Calculated properties

At the hybrid DFT (HSE06) level, AuPd<sub>2</sub>Ta in I4/mmm, #139 shows a bulk modulus of 222 GPa.
At the MACE-MPA-0 (machine-learned potential) level, Zn<sub>3</sub>Pb<sub>3</sub>SeTe<sub>5</sub> in Cm, #8 (remark: doubtful: it relaxed to a cell whose proportions differ from the given one's by over 8%; without LO-TO splitting) shows a top zone-centre optical mode of 224 cm^-1.
According to rev-vdW-DF2, Sn<sub>4</sub>Ir in P3<sub>1</sub>21, #152 has a mean density of states in a window of roughly ±0.4 eV centred on E<sub>F</sub> of 0.281 states/eV per atom.
At the DFT-LDA level, COS in R3m, #160 (at 1 GPa) shows a theoretical lowest direct band-gap energy E<sub>dir</sub> of 4.298 eV.
At the DFT (PBEsol) level, Cd<sub>6</sub>W in Fm-3m, #225 shows an isotropic Poisson ratio (VRH) of 0.307, an aggregate compressional wave velocity V<sub>P</sub> of 3.839 km s⁻¹, a shear sound speed (polycrystalline) of 2.027 km s⁻¹ and an elastic-constant Debye temperature T<sub>D</sub> of 244.8 K.
At the DFT (PBEsol) level, Ni<sub>9</sub>GeSb<sub>2</sub> in P4/mmm, #123 (remark: without LO-TO splitting) shows a top zone-centre optical mode of 277 cm^-1.
According to hybrid DFT (HSE06), Pb<sub>2</sub>Li<sub>2</sub>YCa in P-3m1, #164 has a V/N of 25.1 Å³/atom.
At the DFT-LDA level, Cd<sub>3</sub>SbCl<sub>3</sub> in Pm-3m, #221 shows a mean density of states in a window of roughly ±0.2 eV centred on E<sub>F</sub> of 0.116 states/eV per atom.